compound & symmetry & system & theory & calculated direct gap Eg,dir [eV] \\
\hline
CaH2O2 & P-3m1, trigonal & (0001) plane strained biaxially by +3% & GW (G₀W₀@PBE) & 6.566 \\
CdZnGa4O8 & F-43m, cubic & - & HSE06@PBE & 3.604 \\
ScGaAl2N4 & Pm & +4.5% biaxial strain in the (010) plane, other dimensions held & hybrid DFT (HSE06) & 3.904 \\
RbKAs2F12 & P-1, triclinic & in the CsKAs2F12 lattice & DFT (PBEsol) & 5.311 \\